rev-vdW-DF2 gives the band of the O-H stretch of weakly hydrogen-bonded OH bonded to Si (the lower in wavenumber of 2 such; 2 modes per cell) at the reacting site before the step O-H* + HfBr4 → O-HfBr3* + HBr on α-cristobalite SiO₂(101) surface with 4.9 single silanol groups per nm² (simulation cell of 1.6 nm²) (remark: such values missed their lab check in r2SCAN+rVV10) a harmonic wavenumber (intensity-weighted mean) of 3539 cm-1.